First-principles data

formula	space group	case	method	result
CuGaTe₂	Pm	ε_biax = -0.8% in the (001) plane	rev-vdW-DF2	density of states within about 0.2 eV of the Fermi energy 0.078 states/eV per atom; strain energy per atom 0.774 meV atom⁻¹; average in-plane stress (σxx + σyy)/2 (tensile > 0) -0.565 GPa
Cu₂HgGeSe₂Te₂	C2	-	r2SCAN	density of states within about 0.2 eV of the Fermi energy 0.032 states/eV per atom
Nb₅Pb	Cmmm	ε_biax = +1% in the (010) plane	r2SCAN	density of states within about 0.2 eV of the Fermi energy 0.796 states/eV per atom; strain energy per atom 2.855 meV atom⁻¹; average in-plane stress (σxx + σyy)/2 (tensile > 0) 2.239 GPa
Ca2NiAu3Ga4	P-4m2	+1.2% biaxial strain in the (100) plane	WC	density of states within about 0.2 eV of the Fermi energy 0.464 states/eV per atom
FeCoPd₆	P4/mmm	at p = 10 GPa	LDA	density of states within about 0.2 eV of the Fermi energy 1.398 states/eV per atom; spin polarisation in the vicinity of the Fermi level -58.47 %; highest spin moment of any atom 3.036 Bohr magnetons
YZn₂Al	Cmcm	-	r2SCAN	density of states within about 0.2 eV of the Fermi energy 0.291 states/eV per atom
HfTi₃C₃Si	R3m	under uniaxial strain of +1% in the [0001] direction	AM05	density of states within about 0.2 eV of the Fermi energy 0.312 states/eV per atom
Co₄Ni₂Pd₃	Immm	-	PBEsol	density of states within about 0.2 eV of the Fermi energy 0.822 states/eV per atom; spin polarisation in the vicinity of the Fermi level -65.35 %; highest spin moment of any atom 1.843 Bohr magnetons
YPt2Ge2	P4/nmm	at 9 GPa	PBEsol	density of states within about 0.2 eV of the Fermi energy 0.450 states/eV per atom
Ag₂Se	P-3m1	-	r2SCAN+rVV10	density of states within about 0.2 eV of the Fermi energy 0.172 states/eV per atom
TaCr₂	Fd-3m	-	BLYP	density of states within about 0.2 eV of the Fermi energy 1.070 states/eV per atom
Mo3PtB4	Pmmm	+0.5% uniaxial strain along [100]	r2SCAN	density of states within about 0.2 eV of the Fermi energy 0.458 states/eV per atom; strain energy per atom 0.197 meV atom⁻¹; stress along the uniaxial loading direction (positive for tension) 1.447 GPa